According to r2SCAN, LaYAl2O6 (P21/c) has a hole polaron level depth (ε_pol − E_VBM) of 1.72 eV and an energy gain upon hole self-trapping of 0.53 eV.
At the r2SCAN level, BaB2O5H2 (No. 13) shows a hole polaron level depth (ε_pol − E_VBM) of 2.06 eV and an energy gain upon hole self-trapping of 0.76 eV.
At the r2SCAN+rVV10 level, Pb2HF10P (No. 2) shows a hole polaron level depth (ε_pol − E_VBM) of 2.94 eV and an energy gain upon hole self-trapping of 1.19 eV.
At the r2SCAN level, orthorhombic Ba2P2O7 shows a hole polaron level depth (ε_pol − E_VBM) of 2.31 eV and an energy gain upon hole self-trapping of 0.88 eV.
According to r2SCAN, NbDyRa2O6 (No. 225) has a hole polaron level depth (ε_pol − E_VBM) of 1.57 eV and an energy gain upon hole self-trapping of 0.49 eV.
At the r2SCAN level, Ti2PbBaO6 (No. 25) shows a hole polaron level depth (ε_pol − E_VBM) of 1.06 eV and an energy gain upon hole self-trapping of 0.30 eV.